Crystal	Space group	System	measured	Theory	Result
1T-TiTe2	P-3m1	In substituting for Ti, 1 in 9	-	r2SCAN+D3(BJ)	a-axis length 3.832 angstrom; lattice constant c 6.548 angstrom; average distance from the dopant site to its 6 nearest neighbors 2.920 angstrom; relative variation of the volume per atom 2.785 %
SrCaAuAg	F-43m	-	-	DFT (PBEsol)	a-axis length 7.403 angstrom; crystal density 7.082 g/cm^3; mean nearest-neighbor separation 3.205 angstrom; smallest interatomic separation 3.205 angstrom
intermetallic Y3Cu8Ga	Cm	Sc(Y) (next to 12 Cu, 1 Ga and 3 Y), site fraction 1/9	-	DFT (r2SCAN)	a-axis length 8.812 angstrom; unit-cell edge length b 5.090 angstrom; lattice constant c 8.889 angstrom; average distance from the dopant site to its 16 nearest neighbors 3.016 angstrom; relative variation of the volume per atom -0.977 %
rhombohedral double perovskite TaBiBa2O6	-	C(O), site fraction 1/18	-	hybrid DFT (HSE06)	a-axis length 6.059 angstrom; lattice constant c 15.04 angstrom; mean nearest-neighbor distance dNN of the dopant site 2.310 angstrom; relative variation of the volume per atom 2.165 %
intermetallic NbNi17	P-6m2	distant pair	-	DFT (PBEsol)	a-axis length 7.428 angstrom; lattice constant c 8.091 angstrom; shortest Nb–Nb distance 4.045 angstrom
AmOCl	P4/nmm	-	a = 4, c = 6.78 Å (tetragonal)	DFT (PBEsol)	a-axis length 3.946 angstrom; lattice constant c 6.681 angstrom
VOF2	P1	-	-	DFT (r2SCAN)	a-axis length 5.098 angstrom; unit-cell edge length b 5.129 angstrom; lattice constant c 9.128 angstrom
ZrTi6N7 (zirconium titanium nitride)	I4/mmm	-	-	DFT (r2SCAN)	a-axis length 3.044 angstrom; lattice constant c 30.00 angstrom
intermetallic ZrCu4Al8	C2/m	Ga(Al) (12-fold site), site fraction 1/16	-	DFT (r2SCAN)	a-axis length 10.02 angstrom; unit-cell edge length b 8.607 angstrom; lattice constant c 5.044 angstrom; average distance from the dopant site to its 12 nearest neighbors 2.732 angstrom; relative variation of the volume per atom 0.009 %
ordered Cd0.5Zn0.5SiAs2	I-4	-	-	DFT (r2SCAN)	a-axis length 5.753 angstrom; lattice constant c 10.97 angstrom
intermetallic In6Ga	C2/m	Cd(In) (next to 2 Ga and 10 In), site fraction 1/24	-	DFT (PBEsol)	a-axis length 9.920 angstrom; unit-cell edge length b 4.829 angstrom; lattice constant c 7.169 angstrom; average distance from the dopant site to its 12 nearest neighbors 3.235 angstrom; relative variation of the volume per atom -0.741 %
intermetallic NiAu3	I4/mmm	Pd(Au) (site 3 of 3), 3.33% Pd doping	-	DFT (r2SCAN)	a-axis length 4.012 angstrom; lattice constant c 15.65 angstrom; average distance from the dopant site to its 12 nearest neighbors 2.790 angstrom; relative variation of the volume per atom -0.360 %